First-principles data

Formula; Symmetry; Method; Remark; Energy of mixing from LaN and LaAs in the Fm-3m structure [meV/atom]
La4AsN3; No. 221; PBE; doubtful: the cell and its end members may not have kept one structure; 324.1
La4As3N; No. 221; RPBE; doubtful: the cell and its end members may not have kept one structure; 241.5